Crystal; Space group; Case; Functional; Remark; Result
Ru(0001) (clean surface); -; "reaction Ru(EtCp)2 → C14H17Ru* + H* (by C-H scission; Ru(EtCp)2 = bis(ethylcyclopentadienyl)ruthenium) at a full inhibitor layer of 1,2-ethanedithiol (bound by ethanedithiol → C2H5S2* + ½ H2; 3.2 per nm²), less one molecule per cell,, 1.57 nm² cell, gas at 10 Pa"; transition-state theory on optB88-vdW//r2SCAN+rVV10; "not checked against measurements; assumes that the H is carried off; with estimated vibrations"; "log10(r_net / s⁻¹) per site at 150 °C, competing reactions neglected 4.2; log10(r_net / s⁻¹) per site at 250 °C, competing reactions neglected 4.1; log10(r_net / s⁻¹) per site at 350 °C, competing reactions neglected 4.1"
gas-phase reaction Cu(OAc)2 → Cu(OAc) + OAc; -; -; a collision-limit estimate on PBE0-D3(BJ); not checked against measurements; "log10(k∞,max/s⁻¹) at 200 °C -18.7; log10(k∞,max/s⁻¹) at 300 °C -12.0; log10(k∞,max/s⁻¹) at 400 °C -7.2"
aqueous cleavage of the Sn-O bond of Sn(OH)3-OZn(OH)(H2O)2 (a cluster model of an oxide of In, Ga, Zn or Sn, such as IGZO or ITO) by H2O2 (keeping its O-O bond); -; 3 further explicit waters, etchant at 1 mol/L, an alternative to the lowest path found, a path on which the metal first binds the new group; r2SCAN-D4/SMD//B3LYP-D4; "this method missed its lab check; the metal has fewer neighbors than in many solids, so may react far more easily than its film; the metal may hold too few waters; ωB97M-V's barriers on metals are below measured ones; forms with a further bridge, which can be much lower, were left out"; largest free energy barrier at 25 °C measured from the reactants or any preceding minimum 43.7 kJ/mol
InGaZnO4 (amorphous, quench rate = 3 K/ps); -; "H atom (of a hydroxyl; nearest O at 0.999 and 1.60 Å; its O has Zn at 1.93 Å (which has 4 O), Zn at 2.04 Å (4 O), In at 2.23 Å (6 O)) at interstitial H (charge -1; as a hydroxyl; nearest metals Ga at 2.3 Å, Zn at 2.5 Å, Zn at 2.6 Å, In at 3.0 Å and Zn at 3.1 Å)"; r²SCAN; "such values missed their lab check, which had only other elements; a learned potential made the glass; it may ionize in a larger cell; metals trap two of the electrons, and in HSE06 such forms are almost never as stable as charge +1"; "C_Q(²H) 0.189 MHz; quadrupolar asymmetry 0.08"
the aqueous conversion of [Zr(C2H3O2)2(OH)2(H2O)] (distorted pentagonal bipyramidal, singlet, ligand bound by 4 carboxyl O) to [Zr(C2H3O2)2(OH)2(H2O)3] (pentagonal bipyramidal, singlet, ligand bound by 2 carboxyl O); -; "balanced by liquid water; ligand, in any protonation state: acetate"; PBE0-D3(BJ)/SMD//B3LYP-D4 with no outer waters; not checked against measurements; ΔG° at 25 °C 23.2 kJ/mol
S-site NO substitutional in a freestanding trigonal-prismatic (2H) MoS2 monolayer; -; -; dielectric-dependent range-separated hybrid r2SCAN; the same atoms are lower as another defect; "most positive thermodynamically stable charge 1 e; most negative stable charge state -1 e"
ordered Hf0.5Zr0.5O2; Pc, no. 7; Cu_{Hf}, net spin 1 μB at charge -2 and 0 μB at charge -3; HISS; such barriers missed their lab check, and real ones can be far lower; "classical electron capture barrier at charge -2 from the configuration coordinate diagram 0.13 eV; Marcus electron-capture barrier, q = -2 0.11 eV"
gaseous Ru(O2CH)2⁺; -; quartet, cation of: bis(formato)ruthenium; ωB97M-V//ωB97X-D3(BJ); -; electronic energy of the S = 1/2 state relative to the S = 3/2 state 0.18 eV
ZrO2 glass; -; reaction Zr-O + NH3 → Zr-NH2 + H-O of one molecule with one Zr-O bond, at one 2.02 Å bond picked for a low transition state, with the attacked Zr bonded to 6 O, and the leaving O to 3 Zr at angles of 130° and 132° to the bond; transition-state theory on r2SCAN+rVV10; "not checked against measurements; a learned potential made the glass; other bonds change too; the search is unsure in glasses with a metal; includes the molecule's move from another atom, where it may react more easily; the attacked bond doesn't fully break; no tunnelling or back reaction"; "log10 rate coefficient (s⁻¹, molecule already at the bond, 400 °C) 8.2; log10 rate coefficient (s⁻¹, molecule already at the bond, 900 °C) 10.3"
Pbcn HfO2 (100) slab in vacuum (4 cation layers); -; indexed on a 4.9 × 5.7 × 5.2 Å cell, bare; HSE06 on r2SCAN+rVV10 geometries; "not checked against measurements; the k-mesh can miss a band edge"; "E_vac − E_VBM averaged over both surfaces 8.44 eV; mean of the top- and bottom-surface EAs 2.98 eV; computed bandgap energy (counting any surface states) 5.47 eV"
wurtzite-type GaN with calcium substituted on 8.33% and titanium on 8.33% of the cation sites; -; (0001) film at -2% biaxial strain, one quasi-random Ga40Ca4Ti4N48 cell, single domain; r2SCAN+rVV10; not checked against measurements; "piezoelectric coefficient e33 0.84 C m⁻²; piezoelectric coefficient e31 -0.49 C m⁻²; piezoelectric coefficient e15 -0.43 C m⁻²; effective e31 of a clamped film -0.78 C m⁻²"
hydroxylated α-cristobalite SiO2(101) with 4.9 single silanols per nm²; -; "reaction O-Ta(NMe2)4* + H → O-Ta(NMe2)3(NMeCH2)* + H2 (hydrogen abstraction by a radical; following O-H* + Ta(NMe2)5 → O-Ta(NMe2)4* + HNMe2; the grafted Ta is bonded to one O of the surface), 1.63 nm² cell"; ωB97M-V//r2SCAN+rVV10; not checked against measurements; "energy barrier measured from the adsorbed state 0.07 eV; energy of the transition state above the separated reactants 0.24 eV; reverse activation barrier measured from the adsorbed final state 0.91 eV; overall barrier height, largest energy difference between any state and a later, higher one, counting desorption 0.24 eV"